Simulation summary

When Pt substituting for Mn in B2 PdMn (space group Pm-3m) (1 in 16) is calculated with r²SCAN, the density of states within about 0.4 eV of the Fermi level is 0.444 states/eV per atom, the spin polarisation near the Fermi level is 1.97 %, the net spin moment of the cell is 4.761 μB and the largest spin moment on one atom is 4.192 μB.
When orthorhombic Hf2Co3GeSi3 (space group Amm2) is calculated with PBE, the density of states within about 0.4 eV of the Fermi level is 0.638 states/eV per atom.
When B-site C (C_B) in cubic perovskite ScRh3B (doped with 25% carbon) is calculated with LDA, the density of states within about 0.4 eV of the Fermi level is 0.468 states/eV per atom.
When trigonal intermetallic Sc2TiRu3 (space group P-3m1) is calculated with PBE (remark: doubtful), the density of states within about 0.4 eV of the Fermi level is 0.628 states/eV per atom.
We ran PBEsol on Fe-site Ru (Ru_Fe) (next to 8 Fe) in cubic intermetallic Fe9Co7 (space group Pm-3m) (doped with 5.56% ruthenium) and found that its density of states within about 0.4 eV of the Fermi level is 0.764 states/eV per atom, its spin polarisation near the Fermi level is -42.45 %, its net spin moment of the cell is 70.98 μB and its largest spin moment on one atom is 2.709 μB.
When Bi2O2Te (space group I4/mmm) is calculated with rSCAN, the density of states within about 0.4 eV of the Fermi level is 0.037 states/eV per atom.
When Sc-site vanadium in NiAs-type scandium monotelluride (+1% (0001) epitaxial strain, dopant fraction 1/18) is calculated with PBEsol, the density of states within about 0.4 eV of the Fermi level is 0.754 states/eV per atom, the spin polarisation near the Fermi level is 4.75 %, the net spin moment of the cell is 2.904 μB and the largest spin moment on one atom is 2.358 μB.
We ran SCAN on Si-site As (As_Si) (next to 3 Pb and 1 Si) in rhombohedral PbSi3 (lead silicide) (space group R3m) (doped with 8.33% arsenic) and found that its density of states within about 0.4 eV of the Fermi level is 0.215 states/eV per atom.
When Ga substituting for Ge (next to 3 C and 1 Ge) in Ge2SiC (space group Cm) (12.5% Ga) is calculated with PBEsol, the density of states within about 0.4 eV of the Fermi level is 0.150 states/eV per atom.
When Mn substituting for Fe in L12 FePd3 (space group Pm-3m) (12.5% Mn) is calculated with r²SCAN, the density of states within about 0.4 eV of the Fermi level is 0.712 states/eV per atom, the spin polarisation near the Fermi level is -39.37 %, the net spin moment of the cell is 35.37 μB and the largest spin moment on one atom is 4.106 μB.
When a neutral Se vacancy (V_Se) (site 3 of 4) in monoclinic TaTi2SnSe8 (tantalum titanium tin selenide) (space group P2/m) (calculated in a cell of 24 atoms) is calculated with optB88-vdW, the density of states within about 0.4 eV of the Fermi level is 0.528 states/eV per atom.
We ran r²SCAN on monoclinic ordered Hf0.25Zr0.5Ti0.25Si (space group Pm) and found that its density of states within about 0.4 eV of the Fermi level is 0.312 states/eV per atom.
We ran LDA on cubic intermetallic ZrCd2 (space group Fd-3m) (remark: doubtful) and found that its density of states within about 0.4 eV of the Fermi level is 1.057 states/eV per atom.
We ran PBE on Mn-site Co (Co_Mn) in cubic intermetallic Hf2Mn (space group Fd-3m) (substituted fraction x = 1/8) and found that its density of states within about 0.4 eV of the Fermi level is 0.888 states/eV per atom.
We ran r²SCAN on a neutral Si vacancy (V_Si) (site 1 of 7) in monoclinic ordered Sn0.2Ge0.1Si0.7 (space group Cm) (calculated in a cell of 30 atoms) (remark: doubtful: a label or description may not fit the structure that was computed) and found that its density of states within about 0.4 eV of the Fermi level is 0.181 states/eV per atom.
When TaNbC2 (space group P4/mmm) is calculated with AM05, the density of states within about 0.4 eV of the Fermi level is 0.333 states/eV per atom and the energy of mixing from TaC and NbC in the Fm-3m structure is -2.110 meV/atom.
We ran TPSS on trigonal intermetallic Pt2Al3 (space group P-3m1) and found that its density of states within about 0.4 eV of the Fermi level is 0.189 states/eV per atom.
We ran PBEsol on hexagonal ScHfSi (scandium hafnium silicide) (space group P6_3/mmc) and found that its density of states within about 0.4 eV of the Fermi level is 0.875 states/eV per atom.
When C-site P (P_C) (next to 3 Hf and 3 Zr) in trigonal Hf2ZrC3 (hafnium zirconium carbide) (space group P-3m1) (substituted fraction x = 1/12) is calculated with revPBE, the density of states within about 0.4 eV of the Fermi level is 0.168 states/eV per atom.
When Mg2MnB6 (space group C2/m) is calculated with PBEsol, the density of states within about 0.4 eV of the Fermi level is 0.332 states/eV per atom, the spin polarisation near the Fermi level is 3.53 % and the largest spin moment on one atom is 2.283 μB.
We ran PBE on a neutral H interstitial defect (H_i) in B2 cobalt aluminide (calculated in a cell of 32 atoms) (remark: doubtful) and found that its density of states within about 0.4 eV of the Fermi level is 0.468 states/eV per atom and its spin polarisation near the Fermi level is 3.17 %.
We ran PBEsol on SiC (space group Imm2) and found that its density of states within about 0.4 eV of the Fermi level is 0.199 states/eV per atom.
We ran PBEsol on a neutral N interstitial in Ag2Al5 (space group R-3m) (28-atom cell) and found that its density of states within about 0.4 eV of the Fermi level is 0.339 states/eV per atom.
We ran r²SCAN on Cl substituting for N in TaMoCN (space group P-6m2) (1 in 8) and found that its density of states within about 0.4 eV of the Fermi level is 0.410 states/eV per atom.